compound, symmetry, case, theory, result
Hf2Ru6C, "Fm-3m, no. 225", -, PBEsol, D(E) averaged from about 0.4 eV below to about 0.4 eV above EF 1.016 states/eV per atom
(010)-oriented TaNiGe surface, "Pnma, no. 62", 7.5 Å thick, r2SCAN, D(E) averaged from about 0.2 eV below to about 0.2 eV above EF 0.712 states/eV per atom